DFT results

Q: What does optB88-vdW give for a sheet of TiSnS4?
A: The ionization potential is 6.46 eV.

Task: estimate the HSE06@PBE result for a nanosheet of GeBiSbS4 (+1% equibiaxial in-plane strain) (remark: doubtful).
Answer: ionization potential 6.05 eV

Task: estimate the r²SCAN+rVV10 result for a nanosheet of Sn2S3Se (remark: doubtful).
Answer: ionization potential 6.62 eV

Task: estimate the GGA-PBEsol result for a nanosheet of WMoTe4 (+1% equibiaxial in-plane strain).
Answer: ionization potential 4.89 eV

Task: estimate the GGA-PBE result for a nanosheet of cadmium(II) iodide.
Answer: ionization potential 6.41 eV

Q: What does PBE+D3(BJ) give for a nanosheet of tin(IV) sulfide?
A: The ionization potential is 6.76 eV.

Task: estimate the r²SCAN result for a nanosheet of ZrPI (+2% equibiaxial in-plane strain) (remark: doubtful).
Answer: ionization potential 6.82 eV

Task: estimate the GGA-PBEsol result for a nanosheet of hafnium(IV) selenide (+1% equibiaxial in-plane strain).
Answer: ionization potential 5.56 eV

Task: estimate the GGA-PBEsol result for a sheet of ScSbSe2Te (remark: doubtful).
Answer: ionization potential 4.67 eV

Task: estimate the WC result for a nanosheet of GeBiSbTe4.
Answer: ionization potential 5.15 eV

Q: What does r²SCAN give for a nanosheet of chromium(III) oxide chloride (+2.4% equibiaxial in-plane strain)?
A: The ionization potential is 6.57 eV.

Task: estimate the HSE06 result for a sheet of Mo3S4Se2 (remark: doubtful).
Answer: ionization potential 5.88 eV

Q: What does GGA-PBE give for a nanosheet of Ga6Te3Se2S (remark: doubtful)?
A: The ionization potential is 5.58 eV.

Task: estimate the GGA-PBE result for a nanosheet of Bi2SeTe2 (in-plane uniaxial ε = +2%, ⊥ shortest lattice translation) (remark: doubtful).
Answer: ionization potential 5.95 eV

Q: What does GGA-PBE give for a nanosheet of V2MoO8 (+1% uniaxial strain along the shortest lattice vector) (remark: doubtful)?
A: The ionization potential is 8.39 eV.

Q: What does HSE06+D3(BJ) give for a nanosheet of Hf3TiS8 (-2% equibiaxial in-plane strain)?
A: The ionization potential is 6.53 eV.

Task: estimate the rSCAN result for a sheet of AlBSb2.
Answer: ionization potential 5.03 eV

Q: What does r²SCAN give for a nanosheet of In2SeS (remark: doubtful)?
A: The ionization potential is 6.51 eV.

Q: What does HSE06@PBE give for a nanosheet of GST-124 (remark: doubtful)?
A: The ionization potential is 5.28 eV.

Task: estimate the GGA-PBE result for a nanosheet of gold monochloride (+0.5% equibiaxial in-plane strain).
Answer: ionization potential 5.82 eV

Q: What does r²SCAN give for a nanosheet of GaSbSeTe2 (fixed InSbSeTe2 cell) (remark: doubtful)?
A: The ionization potential is 5.12 eV.

Q: What does LDA give for a sheet of MoS3?
A: The ionization potential is 6.68 eV.

Q: What does GGA-PBE give for a sheet of GeInSbSe4?
A: The ionization potential is 5.39 eV.

Task: estimate the GGA-PBEsol result for a sheet of GeSb2SeTe3 (remark: doubtful).
Answer: ionization potential 4.99 eV

Task: estimate the LDA result for a nanosheet of ZrSSe (+1% equibiaxial in-plane strain) (remark: doubtful).
Answer: ionization potential 5.83 eV

Task: estimate the HSE06@PBE result for a nanosheet of LaOBiS2 (+3% equibiaxial in-plane strain).
Answer: ionization potential 5.76 eV

Task: estimate the GGA-PBEsol result for a sheet of Hf2TiS6.
Answer: ionization potential 6.10 eV

Q: What does LDA give for a nanosheet of InSbSeTe2 (+0.5% equibiaxial in-plane strain) (remark: doubtful)?
A: The ionization potential is 5.64 eV.

Q: What does r²SCAN give for a nanosheet of antimony oxysulfide?
A: The ionization potential is 5.60 eV.

Q: What does RPBE give for a nanosheet of Al2SeS (+3% equibiaxial in-plane strain)?
A: The ionization potential is 5.80 eV.

Task: estimate the r²SCAN result for a nanosheet of Sb2Se2Te (-3% equibiaxial in-plane strain).
Answer: ionization potential 5.35 eV

Task: estimate the AM05 result for a nanosheet of zinc dichloride.
Answer: ionization potential 7.87 eV